At the rev-vdW-DF2 level, the reaction Ru(EtCp)(dmpd)* + O* → Ru(CH3C(CH2)CC(CH2)CH3)(EtCp)* + OH* on Ru(10-11) (dmpd: 2,4-dimethylpentadienyl) shows a TS C···H distance (bond cleavage) of 1.55 Å, a H···O distance in the TS geometry (bond making) of 1.17 Å, an imaginary frequency of the transition state (magnitude, rigid slab) of 1270 1/cm, a net QTAIM charge on the adsorbate in the transition state of -0.84 e and a ZPE correction to the forward barrier of -0.15 eV.
At the rev-vdW-DF2 level, the formation of adsorbed 1,3-cyclohexadiene and H* from cyclo[CH₂CH₂CH₂CHCHCH]* on Ir(211) (chd: 1,3-cyclohexadiene) shows a TS C···H distance (bond cleavage) of 1.40 Å, an imaginary frequency of the transition state (magnitude, rigid slab) of 460 1/cm, a net QTAIM charge on the adsorbate in the transition state of 0.04 e and a ZPE correction to the forward barrier of -0.12 eV.
At the rev-vdW-DF2 level, Rh(CH₂CHCH₂)₃(ads) → Rh(CH₂CHCH₂)₂(CH₂CHCH)(ads) + H(ads) on Rh(111) at a CH₂CHCH₂ precoverage of 3.2 nm⁻² (1.57 nm² of surface per periodic cell) shows a TS C···H distance (bond cleavage) of 1.67 Å, an imaginary frequency of the transition state (magnitude, rigid slab) of 973 1/cm, a net QTAIM charge on the adsorbate in the transition state of -0.12 e and a ZPE correction to the forward barrier of -0.23 eV.
According to rev-vdW-DF2, the dissociation of adsorbed CH₂CCHCCH into adsorbed CHCCHCCH and H on Mo(110) has a TS C···H distance (bond cleavage) of 1.40 Å, an imaginary frequency of the transition state (magnitude, rigid slab) of 801 1/cm, a net QTAIM charge on the adsorbate in the transition state of -2.08 e and a ZPE correction to the forward barrier of -0.12 eV.